compound	space group	case	theory	remark	result
gaseous SbS	-	name: antimony monosulfide	r²SCAN-D4//ωB97X-D3(BJ)	not checked against measurements	vertical ionization energy 7.81 eV; adiabatic ionization energy 7.82 eV; vertical electron affinity 1.68 eV; adiabatic electron affinity 1.85 eV; anion vertical detachment energy 1.87 eV
thermal ALD of NbSi2 on Si-terminated NbSi2(10-12) from NbH3Cp2, then SiH2Cl2	-	doses: 10 Pa for 2 s then 100 Pa for 10 s, with 5 s purges	a mean-field microkinetic model on rev-vdW-DF2 (worse than guessing on published processes)	this model missed its lab check; the model has no sink for the precursor's carbon, so any that stays limits growth; some by-products' volatility is assumed; saturation is unsure, as dense layers rebuild the surface; no growth of NbSi2, with solid SiC favoured; that may be false, as this functional puts deposition too far uphill	net Nb growth per cycle (200 °C) 0.00 atoms/nm²; net Si growth per cycle (200 °C) 0.00 atoms/nm²; net Nb growth per cycle (400 °C) -0.039 atoms/nm²; net Si growth per cycle (400 °C) -0.078 atoms/nm²
dissociative attachment process e + FCO → O + CF⁻ in the gas phase	-	-	PBE0-D3(BJ)//ωB97X-D3(BJ)	not checked against measurements	thermochemical threshold energy at 0 K 6.40 eV
α-quartz SiO2	P3221	Zr on Si's site, charge 0	r²SCAN	-	Bader charge of O (one atom 3.9 Å from the defect's centre) -1.61 e
gas-phase reaction BiCl2(OMe) → BiCl2 + OMe	-	-	a collision-limit estimate on PBE0-D3(BJ)	not checked against measurements	log10 of an upper bound on the high-pressure rate constant in s⁻¹ (200 °C) -7.7; log10 of an upper bound on the high-pressure rate constant in s⁻¹ (300 °C) -3.1; log10 of an upper bound on the high-pressure rate constant in s⁻¹ (400 °C) 0.1
the transition state of the gas-phase reaction CH3C(O)OH + cyclo[OSiH2OSiH2] → CH3C(O)OSiH2OSiH2OH	-	singlet path; second reactant: a molecular model of a siloxane ring of two Si; surface modeled: silica	ωB97X-D3(BJ)	-	H-O distance (breaking bond) 1.36 Å; H-O Mayer bond order (breaking bond) 0.36; Si-O distance (breaking bond) 1.91 Å; Si-O Mayer bond order (breaking bond) 0.61; H-O distance (forming bond) 1.07 Å; H-O Mayer bond order (forming bond) 0.68
4H-SiC	-	Nb at the C position (NbC), 4H polytype, quasi-cubic (k) C site, charge +1, Nb relaxed off the site, no free-carrier scattering, 1e20 defects/cm³	r²SCAN + T-matrix and Boltzmann transport	this method missed its lab check on dopants that give free carriers; the defect's scattering is probably a little low	mean phonon-defect scattering rate (2 THz) 1.2 ns⁻¹; mean phonon-defect scattering rate (3 THz) 13 ns⁻¹; mean phonon-defect scattering rate (4 THz) 270 ns⁻¹; mean phonon-defect scattering rate (6 THz) 250 ns⁻¹; mean phonon-defect scattering rate (8 THz) 220 ns⁻¹; mean phonon-defect scattering rate (12 THz) 220 ns⁻¹
NiSi	Pnma, #62	freestanding (100) thin film (t = 0.77 nm), 12 atomic layers, both faces Si-terminated and cut 0.87 Å above the next Ni layer, with 5.4 O atoms/nm² adsorbed in an ordered layer on the top face	r²SCAN	not checked against measurements	adsorption energy per O atom (against ½ O2, negative if bound, without zero-point energy) -3.25 eV
amorphous In-Ga-Zn-O (In:Ga:Zn = 4:2:3)	-	O atom (bonded to 1 Ga and 2 Zn; 2.92 Å from the defect) at interstitial H (charge -1; as a hydroxyl; nearest metals Zn at 2.5 Å, Zn at 2.5 Å, In at 2.6 Å, In at 2.9 Å and In at 3.0 Å)	r²SCAN	such values missed their lab check; a learned potential made the glass; it may ionize in a larger cell; metals trap two of the electrons, and in HSE06 such forms are almost never as stable as charge +1	quadrupole coupling C_Q of ¹⁷O 4.67 MHz; field-gradient asymmetry η 0.23
parallel bilayer of WS2 with its upper layer shifted 1/6 of the cell's long diagonal from AbA AbA stacking	-	at +1% biaxial strain, sites lettered from the bottom, anions in capitals, AbA BcB is at 1/3	r²SCAN+rVV10	not checked against measurements	energy relative to AbA BcB stacking 42.92 meV per unit cell; interlayer spacing between the facing atomic planes 3.470 Å; electrostatic potential step (vacuum above minus below) -9.2 mV
Zr	P63/mmc	O trapped at a vacancy, O next to 5 Zr	r²SCAN+rVV10 on rescaled r²SCAN geometries	not checked against measurements; a site further from the vacancy may bind it more	binding energy of interstitial O to the vacancy (positive if they attract, without zero-point energy) -0.03 eV; binding energy of interstitial O to the vacancy (positive if they attract, with zero-point energy from r2SCAN) -0.02 eV
amorphous indium gallium oxide with an atomic In:Ga ratio of 1:5	-	O atom (bonded to 1 In and 2 Ga; 3.42 Å from the defect) at interstitial H (charge -1; as a hydroxyl; nearest metals Ga at 2.6 Å, Ga at 2.6 Å, In at 2.8 Å, Ga at 3.1 Å and Ga at 3.1 Å)	r²SCAN	such values missed their lab check; a learned potential made the glass; metals trap two of the electrons, and in HSE06 such forms are almost never as stable as charge +1	quadrupole coupling C_Q of ¹⁷O 6.30 MHz; field-gradient asymmetry η 0.26
amorphous-phase InGaZnO<sub>4</sub>	-	Ga atom (with a share of the trapped electrons; neighbours O at 1.85, 1.88 and 1.94 Å; nearest metal In at 2.69 Å; 3.0 Å from the defect) at interstitial H (charge -1; as a hydroxyl; nearest metals Ga at 2.4 Å, Zn at 2.7 Å, In at 2.7 Å, Ga at 2.9 Å and Ga at 3.0 Å)	r²SCAN	not checked against measurements; a learned potential made the glass; metals trap two of the electrons, and in HSE06 such forms are almost never as stable as charge +1; includes a lasting rearrangement of the glass; without the cell's charged background, about 0.2 eV higher per unit of positive charge; with the core hole its sign may differ	initial-state Ga 1s binding-energy shift (relative to its element's mean in the defect-free film) 0.01 eV; initial-state Ga 1s binding-energy shift (relative to the same atom without the defect) -0.04 eV
gaseous GaH(OH)	-	name: hydrido(hydroxo)gallium	ωB97M-V//ωB97X-D3(BJ)	-	change in the cation's energy on relaxing from the neutral's geometry -1.08 eV; change in the anion's energy on relaxing from the neutral's geometry -0.38 eV
gas-phase ion-pair formation e⁻ + Me-amd → CH3NCCH3⁻ + NMe⁺ (rearranged) + e⁻	-	parent molecule: the neutral radical of the N,N'-dimethylacetamidinato ligand	ωB97M-V//ωB97X-D3(BJ)	not checked against measurements	thermochemical threshold energy at 0 K 10.40 eV
interstitial H near the interface of amorphous HfO2 on amorphous Al2O3	-	1.4 Å into the amorphous Al2O3 from interface 2, bonded to 1 O at charge +1, bonded to 2 Hf at charge -1	TASK	one site in one model; not converged with the cell's size; its depth differs with its charge; the same calculation in HSE06 missed its lab check	transition level above valence band of amorphous HfO2 (+1/-1) 2.84 eV
gas-phase reaction GaCl2(NEtMe) → GaHCl2 + MeN=CHMe	-	-	ωB97M(2)//PBE0-D3(BJ)	not checked against measurements	reaction enthalpy at 298 K 115.2 kJ/mol
CH<sub>3</sub>CH(CH)CH<sub>3</sub> adsorbate on the Al/Ni-terminated NiAl(110) facet	-	-	rev-vdW-DF2	-	shortest bond from adsorbate C to surface Ni 2.00 Å; shortest bond from adsorbate C to surface Al 2.02 Å; shortest bond from adsorbate H to surface Ni 1.75 Å; C-H bond length within the adsorbate 1.16 Å; longest C-C bond length within the adsorbate 1.54 Å
gas-phase dissociative electron attachment e⁻ + AsHMe → AsMe + H⁻	-	-	B2GP-PLYP-D3(BJ)//ωB97X-D3(BJ)	not checked against measurements	thermochemical threshold energy at 0 K 2.30 eV
a free-standing (001) film of 6 cation layers cut from polar orthorhombic (Pca21) Hf0.5Zr0.5O2	-	polar axis c, Hf and Zr in alternate planes, 1×2 cell, with 3 × (F⁻ added on the positive face and O replaced by F on the negative face) per 53 Å² cell	one-shot HSE06 on r²SCAN+rVV10 orbitals and geometries	not checked against measurements; includes the effect of the field from its faces' net charge; it may have no barrier to the lower form; only metastable	excess energy per surface area (mean of both faces, relative to the crystal and free HF and H2O at 0 K) 0.421 J/m²; energy relative to the bulk monoclinic (P21/c) phase and free HF and H2O at 0 K 182.5 meV per cation
In on Sn's site beside a vacancy of S in free-standing monolayer 1T-SnS2	-	-	HSE	such sites, shapes and spins missed their lab check	net spin moment (charge -1) 0.0 μB; distance from the In atom to its nearest neighbour, S (charge -1) 2.47 Å; Bader charge of the In atom (charge -1) 1.39 e
Al<sub>7</sub>InN<sub>8</sub>	Cm, #8	Au at the Al position (AuAl), an ordered alloy, on the 4b site with 4 N neighbours at a mean 1.90 Å	HSE	spin-orbit coupling matters here, and is left out; less sure for a partly filled d or f shell; a lower state may be missing; the host's gap may be too narrow	transition level above valence band (+1/0) 0.91 eV; transition level below conduction band (+1/0) 3.64 eV; transition level above valence band (0/-1) 1.71 eV; transition level below conduction band (0/-1) 2.84 eV
Al<sub>2</sub>O<sub>3</sub> on (0001)-oriented Al<sub>0.25</sub>Ga<sub>0.75</sub>N	-	O atom (bonded to 3 Al at 1.80 to 1.89 Å; 2.6 Å from the defect's centre; 1.2 Å into the amorphous Al2O3 from the interface at the N face (000-1) of Al0.25Ga0.75N) at an O vacancy (charge +2; 2.9 Å into the amorphous Al2O3 from the interface at the N face (000-1) of Al0.25Ga0.75N) in a stack	PBEsol ΔSCF on HSE06 geometries	atoms' shifts narrowly missed their lab check; one small model of the interface; the glass has partly ordered; includes a wider rearrangement of the stack; atoms move off their sites	core-level O 1s binding-energy shift (relative to the same atom without the defect) 0.83 eV; initial-state part of the O 1s shift (relative to the same atom without the defect) 1.10 eV; final-state (screening) part of the O 1s shift (relative to the same atom without the defect) -0.27 eV
gas-phase fragmentation of precursor ion Ru(CO)<sub>4</sub>⁺ to product ion Ru(CO)<sub>3</sub>⁺ and neutral CO	-	-	ωB97M-V//ωB97X-D3(BJ)	not checked against measurements; unsure, as CCSD(T) disagrees	dissociation energy at 0 K 1.63 eV
B/P co-doped amorphous silica (3 B and 2 P per 14 Si, Si<sub>28</sub>B<sub>6</sub>P<sub>4</sub>O<sub>75</sub> supercell)	-	reaction B-O + H2 → B-H + H-O of one molecule with one B-O bond, at one 1.35 Å bond picked for a low transition state, with the attacked B bonded to 3 O, and the leaving O to 1 B and 1 Si at an angle of 134° to the bond	r²SCAN+rVV10	the glass is a bond-switching model	zero-point correction to the energy of the molecule beside the bond before it reacts (relative to the free gas and the empty glass) 0.15 eV
PbSr	Cmcm, #63	r2SCAN structure, axes c < a < b	r²SCAN + Boltzmann transport with a constant relaxation time	this method missed its lab check on Hall coefficients for a constant mean free path; a component's sign depends on the scattering that is assumed; so anisotropic that a polycrystal's value can lie far from the mean	ordinary weak-field Hall coefficient at 295 K (negative if electron-like) (field along a) -18.1 ×10⁻¹⁰ m³/C; ordinary weak-field Hall coefficient at 295 K (negative if electron-like) (field along b) 9.93 ×10⁻¹⁰ m³/C; ordinary weak-field Hall coefficient at 295 K (negative if electron-like) (field along c) -3.49 ×10⁻¹⁰ m³/C; ordinary weak-field Hall coefficient at 295 K (negative if electron-like) (averaged over directions) -3.87 ×10⁻¹⁰ m³/C
wurtzite Al0.75Sc0.25N with Ga on 8.33% of the cation sites	-	(0001) film at +2% biaxial strain, one quasi-random Al32Sc12Ga4N48 cell, uniform polarization reversal through the layered hexagonal structure	r²SCAN+rVV10	-	spontaneous polarization (half the charge switched along c) 105.7 μC/cm²; mean travel of the anions relative to the cations 0.989 Å; effective charge of an anion over its travel -3.07 e
α-GaN	-	Er at the Ga position (ErGa), neutral, 1e20 defects/cm³, averaged over directions	r²SCAN + T-matrix and Boltzmann transport	this method missed its lab check	lattice thermal conductivity at 200 K 132 W/(m K); lattice thermal conductivity at 400 K 80.8 W/(m K); lattice thermal conductivity at 600 K 60.1 W/(m K)
CH4 adsorbed on Rh(111)	-	-	detailed balance with unit sticking on optB88-vdW//rev-vdW-DF2	the same calculation in rev-vdW-DF2 missed its lab check on binding energies	log10 of the desorption rate constant in s⁻¹ (200 °C) 10.8; log10 of the desorption rate constant in s⁻¹ (300 °C) 10.9; log10 of the desorption rate constant in s⁻¹ (400 °C) 11.0
Cu self-diffusion along the Σ13 (320)[001] symmetric tilt grain boundary in fcc Cu	-	-	GGA-PBEsol	the same calculation in r2SCAN missed its lab check	activation energy including any defect formation (along [001]) 0.73 eV
amorphous Ir80Si20	-	melt-quenched, atoms at rest	PBEsol + Kubo-Greenwood	the same calculation in r2SCAN missed its lab check on glasses; a learned potential made the glass	residual resistivity 126 μΩ cm
gaseous BCl2(NSi2H6)	-	name: dichloro(disilylamino)borane	ωB97M-V//ωB97X-D3(BJ)	-	vertical ionization energy 10.46 eV